| formula | space group | system | functional | remark | result |
|---|---|---|---|---|---|
| nitrosonium hexafluorophosphate | Cm | - | BSE on r2SCAN | - | N K-edge XLD 25.90 Mb; BSE depth of the lowest-energy N K-edge XAS peak below the CBM 9.3 eV |
| Li6ScGaN4 | I213 | gap: HSE06, wavelength: 193, period: 100, width: 30, height: 150 | an index that was given by hand | with an index that was given by hand | 193 nm extinction ratio as a wire-grid polarizer 47.8 dB; wire-grid transmittance T at λ = 193 nm 28 %; index of refraction of the film at 193 nm 2.17; imaginary part of the film's refractive index at 193 nm 1.15 |